freestanding (011)-oriented ZrO₂ thin film 8 cation layers thick, cut from the ferroelectric orthorhombic Pca2_1 phase, polar axis [001], H₂O-covered surfaces (2 H₂O/38 Å² each) | r2SCAN+rVV10 (remark: not checked against measurements; it may have no barrier to the lower form; only metastable) | effective coordination number in cation layer 7 (counted from the polarization's positive face) 6.4 | effective coordination number in cation layer 8 (counted from the polarization's positive face) 6.3
freestanding (101)-oriented tetragonal HfO₂ (P42/nmc) thin film with a thickness of 8 cation layers, (a, b, c) = (3.6, 3.6, 5.2) Å for indexing, 2:1 F-for-O exchange on both faces, 4 O replaced per face per 45 Å² cell | r2SCAN+rVV10 (remark: not checked against measurements; it may have no barrier to the lower form; only metastable) | effective coordination number in cation layer 7 (counted from the face with the higher vacuum level) 6.0 | effective coordination number in cation layer 8 (counted from the face with the higher vacuum level) 6.9